{"formula": "KH2MnPO5", "sg": "Pmn21", "case": "(100) surface, 8.5 Å film", "xc": "PBEsol", "remark": "not the ground state", "magnetic moment per atom [μ_B/atom]": 0.50}
{"formula": "Ti3MoS4Se2Te2", "sg": "Cm", "xc": "r2SCAN+D3(BJ)-ATM", "magnetic moment per atom [μ_B/atom]": 0.17}
{"formula": "MnSb2O6", "sg": "P-31m", "case": "(11-20) surface, 10.4 Å film", "xc": "PBEsol", "magnetic moment per atom [μ_B/atom]": 0.53}
{"formula": "Sr2FeTaO6", "sg": "P21/c", "xc": "TASK", "remark": "not the ground state", "magnetic moment per atom [μ_B/atom]": 0.50}
{"formula": "ZrFeNiSi2", "sg": "I-4m2", "case": "(100) face, film thickness 5.6 Å", "xc": "PBEsol", "magnetic moment per atom [μ_B/atom]": 0.11}
{"formula": "Ru2CoNi", "sg": "R-3m", "case": "(11-20) face, film thickness 3.9 Å", "xc": "PBEsol", "remark": "doubtful: the cells may be in different spin or electronic states, so their differences needn't come from the stated change", "magnetic moment per atom [μ_B/atom]": 0.40}
{"formula": "Na2Li2NpO5", "sg": "Cm", "xc": "HLE17", "magnetic moment per atom [μ_B/atom]": 0.10}
{"formula": "Ba4MnCuSi6", "sg": "Fmm2", "xc": "r2SCAN+rVV10", "remark": "not the ground state", "magnetic moment per atom [μ_B/atom]": 0.35}